DFT results

Compound & System & Functional & Remark & Isotropic ⁷⁵As hyperfine coupling a [MHz] & Axial ⁷⁵As hyperfine coupling b (A∥ = a + 2b) [MHz] \\
\hline
ZB gallium arsenide & palladium substituting for gallium, charge 0, spin 3/2, about Td symmetry, nucleus: As with 4 Ga at 2.45 to 2.46 Å, 10.12 Å from the atom with the most spin, mean of 12 alike & HSE06 & the ground state is unsure; the isotropic part lacks core polarization; in a test radical the isotropic part was over 25% off the all-electron value & 3.29 & 0.76 \\